| formula | system | method | remark | result |
|---|---|---|---|---|
| gas-phase reaction SbF → Sb + F | - | PBE0-D3(BJ) | - | Sb-F bond length to the leaving ligand in the reactant 1.920 Å; total bond order to the leaving ligand (Wiberg-Mayer analysis) 0.72; compliance-based force constant of the bond that breaks 362 N/m; sum of Bader atomic charges over the leaving ligand in the reactant -0.71 e; D$_e$ to unrelaxed fragments 401 kJ/mol |
| the Li vacancy on Al/Li-terminated L12 Al3Li(110) | top atoms shifted to the lowest form found in the cut's own cell | DFT (r2SCAN) | not checked against measurements; this form of the face wouldn't be stable in equilibrium | E$_{form}$^eff (T = 300 °C, vs. bulk crystal at exact stoichiometry) 0.57 eV |